CaF2-type nickel disilicide, +1% uniaxial deformation along [110] / optB88-vdW (remark: without LO-TO splitting) / top optical phonon: 306 cm⁻¹